Relaxed structures from a DFT study of F on C's site at the C core of the 90° Shockley partial in SiC (F-43m)

They can include metastable forms and reference structures, such as a clean host or a free molecule. Learned potentials proposed many of the starting structures, and made any amorphous part.

The defect in the dipole's cell (C287FSi288, charge -1), relaxed in r2SCAN:
576
Lattice="15.0888 -15.1411 0.0158 16.9147 15.1411 -0.0209 0 0 12.3218" pbc="T T T"
C 15.721 -12.924 0.02
Si 17.465 -12.283 0.018
C 12.053 -10.417 0.015
C 17.4 -10.395 0.012
Si 13.837 -9.78 0.013
C 8.441 -7.888 0.016
C 13.823 -7.884 0.01
C 19.139 -7.867 0.005
Si 15.609 -7.254 0.009
C 15.644 -5.363 0.008
C 20.929 -5.381 0.009
Si 22.7 -4.788 0.024
Si 6.603 -4.698 0.011
Si 12.089 -4.718 0.004
Si 17.432 -4.73 0.006
C 22.757 -2.917 0.039
C 6.529 -2.806 0.008
C 12.192 -2.825 0.003
C 17.533 -2.844 0.004
Si 2.882 -2.197 0.017
Si 14.03 -2.198 0.005
C 2.637 -0.309 0.045
C 14.285 -0.314 0.007
Si 0.838 0.323 0.022
Si 16.083 0.323 -0.002
Si 6.057 0.36 0.02
C 16.272 2.212 0.002
C 21.647 2.173 -0.002
C 27.262 2.155 0.01
Si 18.074 2.845 0.001
Si 29.045 2.826 0.001
Si 12.824 2.9 0
C 18.151 4.736 0.002
C 23.543 4.674 0.015
C 12.867 4.766 0
Si 25.348 5.321 0.003
Si 14.631 5.379 0.001
Si 19.948 5.357 0.005
C 9.341 7.244 -0.011
C 14.638 7.255 0
C 19.966 7.255 0
Si 11.104 7.859 0.002
Si 16.402 7.888 -0.002
Si 21.757 7.884 0.001
C 11.08 9.727 0.016
C 16.367 9.773 -0.005
C 21.734 9.787 -0.006
Si 12.831 10.362 -0.009
Si 18.131 10.408 -0.006
C 18.04 12.295 -0.009
Si 14.471 12.909 -0.018
Si 24.506 -2.32 0.145
Si 10.914 0.501 0.141
Si 23.502 2.748 0.053
C 25.045 -0.505 0.654
Si 8.816 0.505 1.169
C 26.577 -0.495 1.345
C 20.034 -10.367 1.533
C 11.129 -7.889 1.549
C 16.491 -7.885 1.548
C 21.777 -7.885 1.537
Si 18.261 -7.25 1.546
Si 23.548 -7.298 1.546
C 18.288 -5.37 1.546
C 7.551 -5.3 1.548
Si 20.062 -4.752 1.546
Si 9.368 -4.664 1.511
Si 14.769 -4.73 1.549
C 20.134 -2.871 1.542
C 9.411 -2.734 1.452
Si 26.965 -2.331 1.549
Si 11.338 -2.153 1.53
Si 16.687 -2.203 1.544
C 22.099 -0.383 1.488
C 16.904 -0.317 1.543
Si 18.716 0.316 1.525
Si 30.175 0.31 1.52
C 3.268 2.228 1.54
C 13.645 2.219 1.543
C 18.941 2.206 1.541
C 8.45 2.319 1.468
Si 15.423 2.85 1.545
Si 20.773 2.815 1.547
Si 4.987 2.904 1.521
Si 10.201 2.947 1.525
C 15.495 4.737 1.542
C 20.838 4.718 1.547
C 26.24 4.663 1.539
C 10.221 4.795 1.535
Si 6.699 5.401 1.509
Si 11.99 5.383 1.538
Si 17.275 5.369 1.543
C 11.989 7.246 1.541
C 17.292 7.259 1.54
C 22.667 7.252 1.544
Si 13.749 7.876 1.539
Si 19.072 7.891 1.54
C 13.714 9.752 1.537
C 19.045 9.786 1.536
Si 15.464 10.397 1.533
Si 20.824 10.428 1.536
C 15.373 12.281 1.524
Si 17.112 12.93 1.526
C 16.895 14.821 1.523
C 13.057 -12.936 1.552
Si 14.818 -12.297 1.556
C 14.74 -10.406 1.552
Si 11.129 -9.808 1.555
Si 16.507 -9.772 1.551
Si 12.929 -7.256 1.551
Si 7.545 -7.235 1.558
C 23.544 -5.456 1.551
C 12.964 -5.354 1.55
Si 25.292 -4.844 1.601
C 3.832 -2.816 1.559
C 14.872 -2.838 1.551
Si 21.904 -2.272 1.551
Si 5.616 -2.147 1.572
C 5.349 -0.258 1.619
C 11.754 -0.301 1.593
Si 3.495 0.343 1.572
Si 13.497 0.328 1.564
C 24.358 2.108 1.625
Si 26.262 2.721 1.55
Si 22.649 5.329 1.56
C 25.268 -3.009 1.666
Si 23.845 0.233 1.83
C 9.092 -0.278 2.897
Si 8.602 -2.106 3.025
C 29.294 -0.336 3.017
Si 21.311 0.259 3.025
Si 27.421 0.261 2.985
Si 7.58 2.946 3.018
C 7.581 4.799 3.043
C 15.72 -12.927 3.094
Si 17.467 -12.288 3.097
C 12.052 -10.423 3.091
C 17.397 -10.404 3.09
Si 13.834 -9.785 3.091
Si 19.15 -9.762 3.083
C 8.442 -7.885 3.096
C 13.823 -7.888 3.089
C 19.13 -7.891 3.084
Si 15.606 -7.258 3.088
Si 20.893 -7.277 3.08
Si 10.237 -7.234 3.087
C 15.642 -5.368 3.087
C 20.898 -5.422 3.082
C 10.257 -5.304 3.074
Si 22.665 -4.853 3.082
Si 12.081 -4.706 3.091
Si 17.426 -4.736 3.085
Si 6.654 -4.641 3.096
C 22.666 -3.033 3.069
C 27.847 -2.901 3.094
C 12.163 -2.807 3.101
C 17.523 -2.849 3.084
C 6.65 -2.672 3.095
Si 2.871 -2.2 3.091
Si 14.022 -2.192 3.097
Si 19.311 -2.223 3.08
C 2.634 -0.308 3.09
C 14.287 -0.308 3.122
C 19.517 -0.335 3.07
Si 0.83 0.321 3.076
Si 10.864 0.346 3.096
Si 16.092 0.324 3.103
C 11.015 2.237 3.062
C 16.278 2.213 3.087
C 21.645 2.156 3.096
C 27.249 2.163 3.058
C 5.826 2.35 3.073
Si 18.079 2.842 3.086
Si 29.036 2.816 3.063
Si 12.79 2.855 3.077
C 12.847 4.735 3.079
C 18.156 4.737 3.084
C 23.541 4.688 3.115
Si 25.351 5.325 3.086
Si 9.344 5.397 3.072
Si 14.619 5.364 3.081
Si 19.954 5.36 3.087
C 9.34 7.247 3.077
C 14.629 7.246 3.079
C 19.977 7.266 3.082
Si 11.109 7.844 3.088
Si 16.397 7.884 3.079
Si 21.772 7.903 3.083
C 11.093 9.691 3.102
C 16.362 9.771 3.073
C 21.765 9.827 3.076
Si 12.827 10.363 3.084
Si 18.126 10.407 3.073
C 18.031 12.295 3.066
Si 14.465 12.918 3.058
Si 24.347 -2.348 3.2
Si 6.019 0.5 3.221
Si 23.524 2.766 3.159
C 23.819 -0.515 3.568
Si 8.109 0.51 4.256
C 22.29 -0.522 4.371
C 26.741 -0.372 4.549
C 13.044 -12.937 4.623
Si 14.809 -12.303 4.632
C 14.736 -10.411 4.632
C 20.03 -10.366 4.633
Si 11.151 -9.786 4.633
Si 16.503 -9.777 4.631
C 11.142 -7.875 4.626
C 16.487 -7.889 4.629
C 21.775 -7.886 4.62
Si 12.936 -7.251 4.629
Si 18.256 -7.257 4.624
Si 23.545 -7.288 4.631
Si 7.546 -7.237 4.638
C 12.972 -5.353 4.626
C 18.281 -5.379 4.625
C 23.538 -5.439 4.633
C 7.551 -5.304 4.635
Si 20.053 -4.771 4.621
Si 25.296 -4.83 4.646
Si 9.366 -4.666 4.626
Si 14.775 -4.731 4.628
C 20.121 -2.898 4.616
C 3.811 -2.834 4.627
C 14.884 -2.842 4.63
C 9.404 -2.736 4.623
Si 21.895 -2.344 4.592
Si 26.942 -2.258 4.623
Si 16.697 -2.204 4.63
Si 5.577 -2.147 4.632
C 16.935 -0.319 4.635
Si 18.743 0.312 4.625
Si 30.165 0.309 4.579
C 3.256 2.227 4.627
C 13.634 2.223 4.625
C 18.945 2.203 4.627
C 8.44 2.32 4.553
Si 15.421 2.848 4.625
Si 20.774 2.81 4.626
Si 26.342 2.8 4.63
Si 4.979 2.907 4.624
Si 10.195 2.902 4.601
C 15.491 4.737 4.623
C 20.84 4.716 4.629
C 26.283 4.71 4.619
C 10.216 4.766 4.608
Si 22.647 5.338 4.641
Si 6.698 5.398 4.594
Si 11.986 5.369 4.62
Si 17.274 5.367 4.623
C 11.99 7.231 4.623
C 17.289 7.257 4.62
C 22.665 7.257 4.628
Si 13.749 7.872 4.62
Si 19.07 7.887 4.621
C 13.719 9.744 4.616
C 19.038 9.78 4.615
Si 15.463 10.402 4.612
Si 20.816 10.42 4.615
C 15.375 12.287 4.6
Si 17.113 12.934 4.603
C 16.906 14.825 4.586
C 25.263 -2.99 4.665
Si 11.296 -2.155 4.656
C 5.167 -0.284 4.686
C 11.573 -0.269 4.701
Si 3.422 0.333 4.652
Si 13.435 0.34 4.657
C 24.557 2.153 4.676
Si 24.946 0.252 4.768
C 7.828 -0.285 5.965
C 27.844 -2.904 6.147
Si 8.321 -2.14 6.097
C 19.649 -0.343 6.121
C 29.383 -0.329 6.115
Si 21.562 0.235 6.06
C 21.699 2.146 6.136
C 5.876 2.256 6.149
Si 7.589 2.935 6.105
C 7.579 4.79 6.129
Si 9.345 5.389 6.147
Si 12.827 10.375 6.15
C 18.033 12.299 6.149
Si 14.466 12.927 6.138
C 15.71 -12.928 6.176
Si 17.457 -12.288 6.177
C 12.057 -10.42 6.174
C 17.394 -10.401 6.172
Si 13.836 -9.783 6.175
Si 19.145 -9.746 6.165
C 8.446 -7.888 6.179
C 13.824 -7.885 6.171
C 19.131 -7.876 6.165
Si 15.608 -7.255 6.17
Si 20.898 -7.263 6.16
Si 10.243 -7.245 6.167
C 15.645 -5.364 6.17
C 20.909 -5.4 6.164
C 10.273 -5.331 6.154
Si 22.675 -4.807 6.17
Si 6.602 -4.698 6.174
Si 12.092 -4.717 6.166
Si 17.433 -4.733 6.168
C 22.696 -2.959 6.165
C 6.527 -2.806 6.17
C 12.196 -2.824 6.166
C 17.541 -2.846 6.168
Si 24.437 -2.331 6.197
Si 2.876 -2.196 6.176
Si 14.037 -2.197 6.171
Si 19.342 -2.22 6.159
C 2.622 -0.309 6.199
C 14.297 -0.313 6.174
Si 27.54 0.243 6.155
Si 0.812 0.319 6.173
Si 16.101 0.322 6.168
Si 6.053 0.36 6.182
C 16.278 2.212 6.166
C 27.268 2.156 6.159
C 11.071 2.347 6.156
Si 23.549 2.746 6.175
Si 18.083 2.839 6.165
Si 29.04 2.815 6.158
Si 12.823 2.901 6.163
C 18.154 4.732 6.165
C 23.555 4.675 6.176
C 12.867 4.767 6.164
Si 19.952 5.349 6.167
Si 25.36 5.319 6.165
Si 14.629 5.382 6.163
C 9.34 7.243 6.153
C 14.635 7.259 6.162
C 19.967 7.251 6.163
Si 11.108 7.849 6.16
Si 16.4 7.893 6.159
Si 21.757 7.883 6.166
C 11.09 9.702 6.163
C 16.363 9.779 6.155
C 21.733 9.786 6.158
Si 18.127 10.412 6.154
C 24.517 -0.556 6.25
Si 10.913 0.502 6.304
Si 8.814 0.506 7.331
C 9.411 -2.735 7.613
Si 23.932 0.257 7.599
C 8.449 2.32 7.63
C 13.052 -12.939 7.717
Si 14.812 -12.302 7.718
C 14.74 -10.408 7.715
C 20.033 -10.365 7.694
Si 11.134 -9.815 7.716
Si 16.506 -9.773 7.712
C 11.132 -7.892 7.71
C 16.493 -7.884 7.71
C 21.777 -7.878 7.698
Si 12.931 -7.257 7.712
Si 23.548 -7.284 7.707
Si 7.547 -7.239 7.72
Si 18.263 -7.248 7.707
C 12.968 -5.353 7.712
C 18.293 -5.367 7.709
C 23.545 -5.433 7.71
C 7.552 -5.302 7.71
Si 25.31 -4.837 7.717
Si 9.368 -4.665 7.672
Si 14.775 -4.729 7.712
Si 20.067 -4.747 7.705
C 25.298 -2.996 7.728
C 20.154 -2.865 7.71
C 3.828 -2.815 7.719
C 14.884 -2.836 7.715
Si 21.927 -2.261 7.701
Si 11.339 -2.152 7.691
Si 16.707 -2.202 7.71
Si 27.006 -2.24 7.703
Si 5.612 -2.146 7.732
C 26.952 -0.458 7.682
C 22.171 -0.377 7.737
C 16.954 -0.317 7.704
Si 3.484 0.343 7.73
Si 13.499 0.329 7.724
Si 18.8 0.305 7.69
Si 30.166 0.301 7.694
C 3.264 2.229 7.699
C 13.646 2.221 7.704
C 18.967 2.196 7.699
Si 26.297 2.687 7.71
Si 20.803 2.789 7.698
Si 4.984 2.905 7.681
Si 10.2 2.949 7.687
Si 15.425 2.852 7.705
C 26.248 4.647 7.702
C 15.494 4.739 7.702
C 20.85 4.701 7.702
C 10.22 4.798 7.698
Si 22.658 5.315 7.718
Si 6.699 5.406 7.67
Si 11.99 5.386 7.702
Si 17.275 5.37 7.702
C 11.988 7.249 7.706
C 22.67 7.243 7.707
C 17.29 7.261 7.699
Si 13.747 7.883 7.7
Si 19.071 7.891 7.7
C 13.711 9.758 7.698
C 19.042 9.787 7.696
Si 15.459 10.407 7.694
Si 20.822 10.429 7.696
C 15.368 12.289 7.687
Si 17.107 12.934 7.689
C 16.896 14.823 7.69
C 5.342 -0.258 7.779
C 11.755 -0.3 7.753
C 24.395 2.075 7.772
F 24.496 -0.748 9.087
C 9.092 -0.278 9.056
Si 19.154 -9.754 9.245
C 19.139 -7.878 9.246
Si 15.611 -7.253 9.25
Si 20.903 -7.259 9.241
Si 10.237 -7.239 9.246
C 20.916 -5.393 9.246
C 10.257 -5.307 9.234
Si 22.68 -4.814 9.248
Si 17.438 -4.728 9.25
C 22.719 -2.949 9.249
Si 24.456 -2.494 9.244
Si 8.602 -2.106 9.185
Si 0.829 0.321 9.243
Si 27.513 0.257 9.192
C 11.015 2.238 9.222
C 16.283 2.213 9.241
C 27.269 2.164 9.247
C 5.825 2.353 9.233
Si 18.087 2.84 9.238
Si 29.044 2.818 9.236
Si 7.58 2.95 9.178
Si 12.79 2.857 9.238
C 12.846 4.738 9.241
C 18.159 4.735 9.238
C 7.582 4.805 9.204
Si 25.355 5.31 9.242
Si 9.344 5.405 9.233
Si 14.619 5.367 9.24
Si 19.957 5.356 9.239
C 14.629 7.248 9.239
C 9.34 7.259 9.238
C 19.978 7.263 9.238
Si 11.107 7.861 9.248
Si 16.396 7.887 9.238
Si 21.773 7.899 9.241
C 16.36 9.773 9.234
C 21.765 9.825 9.236
Si 12.831 10.376 9.246
Si 18.124 10.409 9.234
C 18.029 12.297 9.229
Si 14.472 12.931 9.233
C 15.72 -12.925 9.259
Si 17.467 -12.285 9.259
C 12.058 -10.42 9.256
C 17.4 -10.399 9.252
Si 13.838 -9.782 9.253
C 8.443 -7.895 9.257
C 13.827 -7.885 9.251
C 15.65 -5.363 9.25
Si 12.081 -4.706 9.251
Si 6.654 -4.642 9.255
C 27.851 -2.903 9.264
C 12.164 -2.807 9.26
C 17.548 -2.842 9.252
C 6.649 -2.672 9.255
Si 2.869 -2.198 9.253
Si 14.025 -2.191 9.255
Si 19.349 -2.212 9.257
C 2.633 -0.307 9.255
C 14.293 -0.307 9.275
C 19.59 -0.33 9.263
C 29.378 -0.324 9.271
Si 10.864 0.347 9.255
Si 16.104 0.325 9.251
Si 21.437 0.268 9.298
C 21.663 2.163 9.272
Si 23.521 2.723 9.31
C 23.553 4.656 9.275
C 11.086 9.72 9.258
Si 6.018 0.502 9.38
Si 8.109 0.511 10.414
C 26.661 -0.372 10.736
C 8.44 2.322 10.712
C 13.057 -12.931 10.804
Si 14.818 -12.296 10.8
C 14.742 -10.404 10.795
C 20.033 -10.36 10.794
Si 11.146 -9.793 10.793
Si 16.509 -9.77 10.793
C 11.137 -7.88 10.787
C 16.495 -7.882 10.79
C 21.781 -7.874 10.781
Si 12.934 -7.252 10.789
Si 23.548 -7.275 10.792
Si 7.545 -7.24 10.796
Si 18.266 -7.245 10.787
C 12.971 -5.355 10.786
C 18.299 -5.364 10.789
C 23.544 -5.417 10.797
C 7.551 -5.306 10.794
Si 25.296 -4.812 10.816
Si 9.365 -4.668 10.786
Si 14.775 -4.73 10.788
Si 20.076 -4.742 10.791
C 20.177 -2.867 10.794
C 25.258 -2.922 10.833
C 3.812 -2.833 10.787
C 14.883 -2.841 10.789
C 9.403 -2.737 10.782
Si 26.967 -2.252 10.779
Si 11.295 -2.155 10.815
Si 16.697 -2.202 10.786
Si 21.971 -2.248 10.813
Si 5.579 -2.147 10.792
C 22.299 -0.421 10.81
C 5.17 -0.284 10.847
C 16.926 -0.317 10.787
Si 3.426 0.334 10.814
Si 13.434 0.34 10.811
Si 18.729 0.317 10.779
Si 30.21 0.315 10.778
C 3.259 2.23 10.788
C 13.634 2.222 10.782
C 18.941 2.209 10.784
Si 15.422 2.848 10.779
Si 20.766 2.825 10.79
Si 26.345 2.779 10.788
Si 4.982 2.911 10.785
Si 10.196 2.903 10.76
C 15.492 4.736 10.78
C 20.836 4.724 10.786
C 26.269 4.692 10.785
C 10.217 4.769 10.767
Si 22.647 5.329 10.796
Si 6.701 5.405 10.755
Si 11.984 5.376 10.781
Si 17.275 5.366 10.779
C 11.987 7.243 10.785
C 17.29 7.256 10.778
C 22.666 7.251 10.784
Si 13.75 7.872 10.781
Si 19.07 7.886 10.778
C 13.719 9.742 10.78
C 19.039 9.779 10.773
Si 15.466 10.399 10.776
Si 20.817 10.42 10.774
C 15.38 12.283 10.771
Si 17.119 12.932 10.773
C 16.933 14.825 10.779
C 11.572 -0.27 10.858
C 24.521 2.092 10.865
Si 24.869 0.257 11.245
C 7.831 -0.285 12.124
Si 19.151 -9.74 12.327
Si 20.908 -7.251 12.324
Si 10.239 -7.246 12.327
C 10.271 -5.332 12.314
C 27.842 -2.912 12.319
Si 19.33 -2.21 12.319
Si 8.322 -2.14 12.257
C 19.555 -0.325 12.306
C 29.352 -0.338 12.3
Si 21.403 0.274 12.268
Si 27.538 0.257 12.259
C 5.878 2.257 12.309
C 11.072 2.346 12.315
Si 7.59 2.935 12.265
C 7.581 4.792 12.289
Si 9.346 5.389 12.306
